First-principles data

am-Al2O3 with a surface F concentration of 7.2 at./nm², O atom (bonded to N, and to Al of the surface) of intact adsorbed N2O, adsorbate coverage of 0.90 per nm²
functional: r2SCAN on r2SCAN+rVV10 geometries
remark: one small patch, and a learned potential made the glass; the surface is metastable, as it has a lower form
ground-state Bader charge of O: -0.48 e
Bader charge on O in the core-hole state, including the charge of the hole: -0.28 e
extra electrons in the adsorbate's Bader volumes with the core hole relative to the ground state (overestimate of charge transfer): 0.12

dried a-SiO2 with strained, exposed Si atoms and 1.4 free OH groups per nm², surface O atom (bonded to Si, and to B of the adsorbate; 0.9 Å below the adsorbate-free surface's top heavy atom) beside reacted BF3 (split into BF2 (on O) and F (on Si)), adsorbate coverage of 0.69 per nm²
functional: r2SCAN on r2SCAN+rVV10 geometries
remark: one small patch, and a learned potential made the glass; the surface is metastable, as it has a lower form; other products may be lower
ground-state Bader charge of O: -1.60 e
Bader charge on O in the core-hole state, including the charge of the hole: -0.89 e

CoAl (Pm-3m), V_Al–O complex, O coordinated by 1 Co and 4 Al, one Co atom displaced from its own site onto the Al sublattice
functional: DFT (r2SCAN)
remark: run without spin, though r2SCAN would give the crystal moments
Bader charge on O: -1.68 e
oxygen atomic volume V from Bader partitioning: 10.8 Å3

InGaZnO4 (P2/m), Vac_In, Ga and Zn ordered in rows, charge -3, on the In site with 6 O at 2.15 to 2.21 Å, atom: O with 1 Zn at 1.88 Å and 2 In at 2.06 Å, 2.4 Å from the defect
functional: DFT (r2SCAN)
ground-state Bader charge of O: -1.26 e
shift in the QTAIM atomic charge of O from its value in the defect-free crystal: 0.02 e

A-type La2O3, Sn_La, q = -1
functional: DFT (r2SCAN)
Q_O (Bader, single atom at r = 2.2 Å from the defect centre): -1.37 e
mean Bader charge per atom for 3 O atoms lying 2.3 Å from the defect center: -1.37 e
Q_O (Bader, single atom at r = 3.1 Å from the defect centre): -1.41 e
mean Bader charge per atom for 2 O atoms lying 3.2 Å from the defect center: -1.41 e
mean Bader charge per atom for 3 La atoms lying 3.7 Å from the defect center: 2.08 e
Q_O (Bader, single atom at r = 3.8 Å from the defect centre): -1.37 e

BN (F-43m), O on N's site next to interstitial H, charge 0, atom: O with 3 B at 1.55 Å, part of the defect
functional: DFT (r2SCAN)
ground-state Bader charge of O: -1.58 e

a-Al2O3 between ruthenium (0001) contacts, O atom (bonded to 2 Al at 1.74 to 1.79 Å and 1 Ru at 2.11 Å; 2.1 Å into the amorphous Al2O3 from the electrode's outer plane) in a stack
functional: DFT (r2SCAN)
remark: one small model of the interface; the stack has a lower, rebuilt form
ground-state Bader charge of O: -1.57 e
screening charge (electrons gained) on the core-hole atom in bands within roughly 1 eV of E_F: -0.02

pristine copper (100) substrate, O atom (bonded to H and C, and to Cu of the surface) of intact adsorbed EtOH, adsorbate coverage of 0.99 per nm²
functional: r2SCAN on r2SCAN+rVV10 geometries
ground-state Bader charge of O: -1.22 e
Bader charge on O in the core-hole state, including the charge of the hole: -0.83 e
extra electrons in the adsorbate's Bader volumes with the core hole relative to the ground state (overestimate of charge transfer): 0.44

pristine (-111) facet of m-HfO2, surface O atom (bonded to 3 Hf, and to Hf of the adsorbate; 0.4 Å below the adsorbate-free surface's top heavy atom) beside intact adsorbed HfCl4, adsorbate coverage of 0.76 per nm²
functional: r2SCAN on r2SCAN+rVV10 geometries
remark: partly dissociated, with a bond stretched by over 18%
ground-state Bader charge of O: -1.33 e
Bader charge on O in the core-hole state, including the charge of the hole: -0.82 e

baddeleyite (ZrO2), Al_Zr, charge -1, atom: O with 1 Al at 2.04 Å and 3 Zr at 2.14 to 2.29 Å, 2.0 Å from the defect
functional: DFT (r2SCAN)
ground-state Bader charge of O: -1.43 e
shift in the QTAIM atomic charge of O from its value in the defect-free crystal: -0.07 e

rutile TiO2 (P42/mnm), Vac_O-Vac_Ti pair, q = -2
functional: DFT (r2SCAN)
Q_O (Bader, single atom at r = 2.1 Å from the defect centre): -1.04 e
mean Bader charge per atom for 2 O atoms lying 2.3 Å from the defect center: -1.00 e
Q_O (Bader, single atom at r = 2.5 Å from the defect centre): -1.02 e
Q_Ti (Bader, single atom at r = 2.5 Å from the defect centre): 2.26 e
mean Bader charge per atom for 2 O atoms lying 2.9 Å from the defect center: -1.19 e
mean Bader charge per atom for 2 O atoms lying 3.0 Å from the defect center: -1.20 e

ordered Hf0.5Zr0.5O2 (Pc), Al_Hf-H_i pair, polar o-phase, (001) planes stacked Hf/Zr/Hf/Zr, q = 0
functional: DFT (r2SCAN)
Q_O (Bader, single atom at r = 1.1 Å from the defect centre): -1.45 e
Q_O (Bader, single atom at r = 2.0 Å from the defect centre): -1.41 e
Q_O (Bader, single atom at r = 2.2 Å from the defect centre): -1.30 e
mean Bader charge per atom for 2 O atoms lying 2.4 Å from the defect center: -1.41 e
Q_O (Bader, single atom at r = 2.5 Å from the defect centre): -1.41 e
Q_O (Bader, single atom at r = 2.9 Å from the defect centre): -1.41 e